Calculated properties

At the r2SCAN+rVV10 level, a gain peak (mostly the O-H stretch of hydrogen-bonded OH bonded to Si; the lower in wavenumber of 2 such) in the infrared difference spectrum (after less before, reacting groups only, field normal to the surface, 20 cm-1 line width) of the step O-MoCl4* + H2O → O-MoCl3(OH)* + HCl (earlier: MoCl5 binds at O-H and loses Cl as HCl) on hydroxylated (101) face of α-cristobalite SiO2 with 4.9 OH nm⁻² present as single silanols (1.6 nm² surface cell) (remark: such values missed their lab check in r2SCAN+rVV10; the product may have lower forms) shows an ω_harm of 3582 cm^-1.